Q: What does HSE06 hybrid DFT give for orthorhombic SrCaPb2Te4 [Imma]?
A: The calculated smallest direct gap is 2.446 eV.

Task: estimate the TASK result for K2NiF4-type Ca2GeO4 [I4/mmm] (+1.5% biaxial strain parallel to (001), zero out-of-plane strain).
Answer: calculated smallest direct gap 5.261 eV

Q: What does B3LYP give for rhombohedral Cu3TaS3Te [R3m]?
A: The calculated smallest direct gap is 3.530 eV.

Task: estimate the HSE06 hybrid DFT result for wurtzite-stannite Cu2HgGeS4 [Pmn21] (+0.75% biaxial strain in the (010) plane).
Answer: calculated smallest direct gap 1.252 eV, energy relative to the unstrained cell 0.811 meV/atom and mean in-plane stress, positive in tension 0.922 GPa
In experiments on unstrained Cu2HgGeS4 (high-temperature orthorhombic, Pmn21), the band gap is 1.6 eV.

Q: What does r2SCAN meta-GGA give for Al5As3Se3 [Pmm2] (at 0.5 GPa)?
A: The calculated smallest direct gap is 1.633 eV.

Q: What does DD-r2SCANH give for trigonal Mg2BeCd3Se6 [P3m1]?
A: The calculated smallest direct gap is 2.404 eV.

Task: estimate the DD-r2SCANH result for rhombohedral HgZnO2 [R-3m].
Answer: calculated smallest direct gap 2.801 eV

Task: estimate the PBEsol+D3(BJ) result for orthorhombic CH3Cl3Sn [Pnma] (sheared by +2.4% between the [001] and [010] axes).
Answer: calculated smallest direct gap 3.743 eV